DFT results

At the DFT-PBEsol level, neutral Ga(Sb) (site 1 of 5) in rhombohedral ordered Ga0.6In0.4Sb (R3m, #160) (30-atom supercell) shows a density of states within about 0.4 eV of the Fermi energy of 0.183 states/eV per atom.

At the DFT-PBEsol level, neutral V(Ni) (site 1 of 3) in monoclinic Ti4PtNi3Si4 (Pm, #6) (24-atom supercell) shows a density of states within about 0.4 eV of the Fermi energy of 0.594 states/eV per atom.

At the DFT-PBEsol level, Ge(Si) in tetragonal LaRu2Si2 (I4/mmm, #139) (1 of 10 replaced) shows a density of states within about 0.4 eV of the Fermi energy of 0.485 states/eV per atom.

According to DFT-PBE, Zr substituting for Hf in HfNbN2 (P3m1) (1 in 9) has a density of states within about 0.4 eV of the Fermi energy of 0.352 states/eV per atom.

At the rev-vdW-DF2 level, Te(S) (site 2 of 4) in hexagonal NbW2SnS8 (P-6m2, #187) (1 of 24 replaced) shows a density of states within about 0.4 eV of the Fermi energy of 0.255 states/eV per atom.

According to DFT (LDA), neutral V(Fe) in tetragonal NaFeAs (P4/nmm, #129) (24-atom supercell) has a density of states within about 0.4 eV of the Fermi energy of 0.576 states/eV per atom, a near-E_F spin polarization of -2.56 %, a net magnetic moment of the simulation cell (spin only) of 0.621 μ_B and a largest atomic spin magnetic moment of 0.155 μ_B.

At the DFT-PBE level, fcc Ti shows a density of states within about 0.4 eV of the Fermi energy of 1.702 states/eV per atom.

According to DFT (LDA), W3NbS7Se (P3m1) has a density of states within about 0.4 eV of the Fermi energy of 0.200 states/eV per atom.

At the DFT-PBEsol level, a neutral Ti vacancy (next to 3 C and 3 N) in Ti2CN (R-3m) (32-atom cell) shows a density of states within about 0.4 eV of the Fermi energy of 0.265 states/eV per atom.

At the r2SCAN+rVV10 level, neutral V(Cu) (site 4 of 5) in monoclinic Cu7Zn (P2/m, #10) (32-atom supercell) shows a density of states within about 0.4 eV of the Fermi energy of 0.297 states/eV per atom.

According to DFT-PBE, As substituting for Si (site 2 of 3) in Ir2Pt2GeSi3 (Pm) (8.33% As) has a density of states within about 0.4 eV of the Fermi energy of 0.190 states/eV per atom.

At the DFT-PBE level, Ta substituting for Zr in AlB2-type ZrB2 (P6/mmm) (1 in 8) shows a density of states within about 0.4 eV of the Fermi energy of 0.143 states/eV per atom.